Computed values

When hexagonal Ge2Sb2Te5 is calculated with rev-vdW-DF2, the formation energy is -0.09 eV/atom. In the lab, it shows a formation enthalpy of -96.16 kJ/mol, or -0.1107 eV/atom (layered tetradymite-like, 298 K, silver-saturated, extrapolated from 455-505 K, EMF of galvanic cells). When orthorhombic HfMoAs (Pnma) is calculated with r²SCAN, the formation energy is -0.63 eV/atom. We ran r²SCAN+U on orthorhombic BaFeO3 (Cmcm) and found that its formation energy is -2.09 eV/atom. When hexagonal Tb2WB6 (P6/mmm) is calculated with GGA-PBE, the formation energy is -0.49 eV/atom. We ran r²SCAN+U on triclinic MnV2O5 (P1) and found that its formation energy is -2.38 eV/atom. When tetragonal KMnAuCl6 (I-4) is calculated with r²SCAN+U, the formation energy is -1.17 eV/atom. When Ca2MgC6 (Cmce) is calculated with r²SCAN, the formation energy is 0.02 eV/atom. When orthorhombic Cr2NiB2 (Immm) is calculated with r²SCAN, the formation energy is -0.34 eV/atom.